Computed values

PBEsol + non-self-consistent spin-orbit coupling on rescaled r2SCAN geometries gives a free-standing 0.89 nm thick (111) film of Ir (space group Fm-3m) (4 atomic layers, 300 K, current along [10-1]) (remark: not checked against measurements) a ballistic conductance per width of 17.6 G₀/nm, a ballistic conductance per cross-sectional area of 1.54 ×10¹⁵ S/m², a ratio to the bulk's ballistic conductance per area of 0.796 and a ratio to the bulk's conductivity (at the same constant relaxation time) of 0.602.

PBEsol on rescaled r2SCAN geometries predicts that a freestanding 1.1-nm-thick (100)-oriented thin film of Mo (space group Im-3m) (7 atomic layers, with 10.1 H atoms/nm² adsorbed in an ordered layer on the top face, 300 K, current along [011]) (remark: not checked against measurements) has a ballistic conductance per width (Fermi level shifted by -0.2 eV) of 12.4 G₀/nm, a ballistic conductance per width (Fermi level shifted by -0.1 eV) of 12.7 G₀/nm, a ballistic conductance per width (Fermi level shifted by +0.1 eV) of 12.4 G₀/nm and a ballistic conductance per width (Fermi level shifted by +0.2 eV) of 11.7 G₀/nm.

r²SCAN gives a freestanding 3.08-nm-thick (111)-oriented thin film of Rh (space group Fm-3m) (14 atomic layers, 300 K, current along [10-1]) (remark: not checked against measurements; magnetic here, unlike the bulk, perhaps spuriously; functionals differ widely on its moments) a ballistic conductance per width (Fermi level shifted by -0.2 eV) of 75.9 G₀/nm, a ballistic conductance per width (Fermi level shifted by -0.1 eV) of 74.1 G₀/nm, a ballistic conductance per width (Fermi level shifted by +0.1 eV) of 73.4 G₀/nm and a ballistic conductance per width (Fermi level shifted by +0.2 eV) of 73.2 G₀/nm.

RPBE on rescaled r2SCAN geometries predicts that a freestanding 0.64-nm-thick (0001)-oriented thin film of Ru (space group P6$_{3}$/mmc) (3 atomic layers, with 7.9 H atoms/nm² adsorbed in an ordered layer on the top face, 300 K, current along [11-20]) (remark: not checked against measurements) has a ballistic conductance per width of 11.6 G₀/nm, a ballistic conductance per cross-sectional area of 1.39 ×10¹⁵ S/m², a ratio to the bulk's ballistic conductance per area of 0.966, a ratio to the bulk's conductivity (at the same constant relaxation time) of 0.738 and a ratio to the clean film's ballistic conductance (along the same crystal direction) of 0.862.